{"formula": "Hf₇C₃", "sg": "R3̄m", "case": "Zr_Hf center (site 4 of 4), 1 in 28", "xc": "PBEsol", "D(E) averaged from about 0.4 eV below to about 0.4 eV above E_F [states/eV per atom]": 0.590}
{"formula": "Sc₂AsO", "sg": "R3̄m", "xc": "MS-B86bl", "D(E) averaged from about 0.4 eV below to about 0.4 eV above E_F [states/eV per atom]": 0.374}
{"formula": "BaCa₂Zn₁₁", "sg": "Immm", "xc": "vdW-DF-cx", "D(E) averaged from about 0.4 eV below to about 0.4 eV above E_F [states/eV per atom]": 0.351}
{"formula": "TaNbCAs", "sg": "P6̄m2", "case": "Ga_As center (next to 6 Nb), 1 in 8", "xc": "HSE12s", "D(E) averaged from about 0.4 eV below to about 0.4 eV above E_F [states/eV per atom]": 0.259}
{"formula": "MgRh₂PdB", "sg": "P2/m", "case": "Au_Pd center, 1 in 6", "xc": "PBEsol", "D(E) averaged from about 0.4 eV below to about 0.4 eV above E_F [states/eV per atom]": 0.731}
{"formula": "TiMo₈", "sg": "I4/mmm", "case": "neutral Hᵢ center, 27-atom cell", "xc": "HISS", "D(E) averaged from about 0.4 eV below to about 0.4 eV above E_F [states/eV per atom]": 0.363}
{"formula": "Pt4S2Se3Te3", "sg": "P1", "case": "neutral S interstitial, 24-atom cell", "xc": "LDA", "D(E) averaged from about 0.4 eV below to about 0.4 eV above E_F [states/eV per atom]": 0.303}
{"formula": "MgNi₂O₄", "sg": "Cmcm", "case": "neutral Fᵢ center, 42-atom cell", "xc": "r²SCAN+rVV10", "D(E) averaged from about 0.4 eV below to about 0.4 eV above E_F [states/eV per atom]": 0.229, "net spin magnetic moment per cell [μB]": 13, "highest spin magnetic moment among all atomic sites [μB]": 1.185}
{"formula": "Sr₂PtCd₃Al₄", "sg": "P4̄m2", "xc": "HSE06", "remark": "doubtful", "D(E) averaged from about 0.4 eV below to about 0.4 eV above E_F [states/eV per atom]": 0.355}
{"formula": "CaTi₂O₄", "sg": "Cmcm", "case": "Sb_Ca center, 1 in 6", "xc": "GFN1-xTB (tight binding)", "remark": "doubtful", "D(E) averaged from about 0.4 eV below to about 0.4 eV above E_F [states/eV per atom]": 0.955}
{"formula": "Ta₃Nb₄N₇", "sg": "I4/mmm", "case": "B_N center (site 4 of 4), 7.14% B", "xc": "PBEsol", "D(E) averaged from about 0.4 eV below to about 0.4 eV above E_F [states/eV per atom]": 0.399}
{"formula": "Au₄Ag₇", "sg": "P6̄m2", "case": "Cd_Au center (11-fold site), 1 in 16", "xc": "PBEsol", "D(E) averaged from about 0.4 eV below to about 0.4 eV above E_F [states/eV per atom]": 0.288}